tetragonal Cs2ZnSnTe4 in I-42m, #121 was studied in PET-OMat-S (machine-learned potential), where its Voigt–Reuss–Hill shear modulus equals 7.66 GPa, its isotropic Young's modulus in the Voigt–Reuss–Hill (VRH) scheme equals 19.33 GPa, its elastic stiffness c11 equals 23.06 GPa, its elastic stiffness c12 equals 8.79 GPa, its elastic stiffness c13 equals 4.12 GPa and its elastic stiffness c33 equals 44.44 GPa.

Within DFT-HSE06, a neutral Ge-on-Si antisite (site 6 of 6) in GeSi5 in R3 (48-atom cell, Si-rich) (remark: doubtful: it includes the strain energy of another functional's geometry) is found to have a defect formation enthalpy ΔHf of -0.1 eV.

Within DFT-PBEsol, the (001) surface of MnPt6Ni5 in P2/m (19.4 Å film) is found to have a density of states within about 0.2 eV of the Fermi energy of 1.553 states/eV per atom, a degree of spin polarisation around EF of -17.97 % and a largest local magnetic moment (spin contribution) of 3.333 Bohr magnetons.

Within DFT-PBEsol, the (010) surface of monoclinic Ga3AlN2As2 in Cm, #8 (3.5 Å thick film) is found to have an E_vac − E_CBM of 3.2 eV.